DFT results

According to harmonic transition-state theory on rev-vdW-DF2, the reaction Ti(C6H6)2* → Ti(C6H6)* + C6H6* on Si-terminated C54-TiSi2(111) precovered with 17.6 Si per nm² (1.82 nm² cell) (remark: this method missed its lab check on clean surfaces' barriers; the layer is metastable; DFT didn't follow the whole path) has a lg(k_fwd/s⁻¹) at 200 °C of 3.8, a lg(k_fwd/s⁻¹) at 300 °C of 5.6, a lg(k_fwd/s⁻¹) at 400 °C of 6.9 and a log10 of the reaction probability per gas-surface collision at 300 °C of -1.5.
According to r²SCAN+rVV10//rev-vdW-DF2, an adlayer of C6H6 on Si-terminated Mo5Si3(110) (1.68 nm² cell) (remark: not checked against measurements) has a ΔE_ads per adsorbate (mean, 4.2 nm^-2, negative = exothermic) of -0.58 eV.